Simulation summary

We ran LDA on YV2Ga2 (I4/mmm) and found that its volume is 16.5 Å³/atom. We ran PBEsol on TaV2Ru (#216) and found that its density of states within about 0.2 eV of the Fermi level is 0.614 states/eV per atom, its mean Fermi velocity is 4.538 10⁵ m/s, its shear modulus (Hill average) is 93.07 GPa, its Young's modulus (Hill average) is 247.5 GPa, its elastic constant C11 is 416.6 GPa and its elastic constant C12 is 155.4 GPa.